Simulation summary

Q: What does PET-MAD-S 1.6 (machine-learned potential) give for PdPtTe2 (No. 160)?
A: The Voigt–Reuss–Hill shear modulus is 19.64 GPa, the E_Hill is 52.20 GPa, the C11 is 108.0 GPa, the C12 is 71.51 GPa, the C13 is 28.88 GPa and the C33 is 48.10 GPa.